formula & case & theory & remark & Nb dopant solution energy vs. monoclinic NbON taken in and monoclinic ZrO$_2$ expelled [eV per Nb] \\
\hline
free-standing (100) slab of polar orthorhombic (Pca21) ZrO$_2$ with 6 cation layers & c-polar, 1×2 surface cell (51 Å²), clean faces, 1 Nb_Zr + 1 N_O, both at the second cation layer & one-shot HSE06 on r²SCAN+rVV10 orbitals and geometries & not checked against measurements & 0.374 \\